Crystal; Symmetry; System; Method; Ionisation energy [eV]
NaLuPo2(11-20) slab; No. 166; d_slab = 6.6 Å; HSE; 4.52
MgZnS2(001) slab; No. 62; d_slab = 6.9 Å; HISS; 7.24
Zn2AlNO2(100) slab; No. 36; d_slab = 4.7 Å; TM; 5.40
Ag2HgSI2; Cmc21; (100) surface, 13.6 Å film; GGA-PBEsol; 5.62
Ca2MgS3(100) slab; No. 71; d_slab = 11.6 Å; rMS-RPBEl; 4.50
antifluorite rubidium oxide(110) slab; No. 225; d_slab = 4.7 Å; HSE; 2.50
FrRb2Br3(10-10) slab; No. 164; d_slab = 12.8 Å; SG4; 4.70
CsCaSbBr6(11-20) slab; No. 149; d_slab = 7.3 Å; HISS; 7.79
YTaN2O; Pnma; (110) surface, 9.2 Å film; HSE; 6.04
iron trialuminide(001) slab; No. 136; d_slab = 15.7 Å; MS2; 3.88
CsBr2(100) slab; No. 139; d_slab = 12.2 Å; GGA-PBEsol; 5.07
Zn4SSe2Te(11-20) slab; No. 160; d_slab = 10.0 Å; r²SCAN; 5.65